Simulation summary

Calculations on $\mathrm{As_{i}}$ in S$_{3}$SeZn$_{4}$ in P-43m, cubic (alloy with an ordered atomic arrangement) with r²SCAN yield a Q$_{Bader}$(As), q = +1 of 0.22 e, a Q$_{Bader}$(As), q = 0 of -0.05 e and a Q$_{Bader}$(As), q = -1 of -0.37 e.